Zr on La's site next to interstitial O in hexagonal La2O3 in P-3m1 (charge 0, spin 1/2, about Cs symmetry) was studied in PBEsol on HSE06 geometries (remark: this charge is never the stable one), where its net unpaired spin on all lanthanum atoms combined equals 0.01 electrons, its net unpaired spin on all oxygen atoms combined equals 0.99 electrons and its net unpaired spin on all zirconium atoms combined equals 0.00 electrons. Within HSE06 hybrid DFT, the (V_O–La_Zr) defect complex in baddeleyite (zirconium dioxide) (-2 charge state, spin-1/2, at the O site with 3 Zr neighbors at an average distance of 2.09 Å, near-C1 symmetry) is found to have a net unpaired spin on all lanthanum atoms combined of 0.02 electrons, a net unpaired spin on all oxygen atoms combined of 0.31 electrons and a net unpaired spin on all zirconium atoms combined of 0.68 electrons.